Calculated properties

Compound & Space group & System & Functional & Remark & Result \\
\hline
baddeleyite-type hafnium(IV) oxide & - & C_O–Mg_Hf pair & HSE & - & total magnetic moment in charge state +2 0 μ_B; total magnetic moment in charge state +1 1 μ_B; total magnetic moment in charge state 0 2 μ_B; total magnetic moment in charge state -2 0 μ_B; total magnetic moment in charge state -4 0 μ_B \\
4H-carborundum & - & Ga_Si–V_Si pair & HSE & Ga_Si–v_Si(-4) may not be converged; Ga_Si–v_Si can rearrange into a lower defect & total magnetic moment in charge state -4 1 μ_B \\
tungstenite (tungsten(IV) sulfide) & P63/mmc & Mo_W center & HSE & - & total magnetic moment in charge state 0 0 μ_B \\
zinc-blende InP & F-43m & S on P's site next to a vacancy of In & HSE & S_P–v_In can rearrange into a lower defect; another spin is within 0.1 eV & total magnetic moment in charge state 0 2 μ_B \\